Computed values

- orthorhombic CuAu5Ag2In6Sn2 (Fmm2): r2SCAN mixing energy relative to Au3AgIn3Sn and Cu3AgIn3Sn in the Pmm2 structure 10.91 meV atom⁻¹